1. Cr4SnS8 [F-43m, No. 216], spins parallel: DFT (PBEsol) net magnetic moment μ 0.89 μB/atom
2. YFeIn [C2/m, No. 12], at 4 GPa: hybrid DFT (HSE06) (remark: doubtful: it relaxed to a cell whose proportions differ from the given one's by over 8%) net magnetic moment μ 0.88 μB/atom
3. Co2Pd2Fe3 [I4mm, No. 107]: DFT (r2SCAN) net magnetic moment μ 1.87 μB/atom
4. FeSnPb2O6 [R3, No. 146]: r2SCAN+rVV10 net magnetic moment μ 0.40 μB/atom
5. Sc2MnMoO6 [R3, No. 146]: DFT-LDA (remark: doubtful: the run may have ended in a false, metastable or unconverged electronic or spin state) net magnetic moment μ 0.57 μB/atom
6. Ce2GeCl2 [P-3m1], at 4 GPa: PBEsol+SOC net magnetic moment μ 0.34 μB/atom
7. La2YMn4Sn4 [Immm, No. 71], at 4 GPa: DFT (r2SCAN) (remark: not the ground state) net magnetic moment μ 1.47 μB/atom
8. LiLa2RuO6 [C2/m, No. 12], -1.2% biaxial strain in the (001) plane: HLE16 net magnetic moment μ 0.30 μB/atom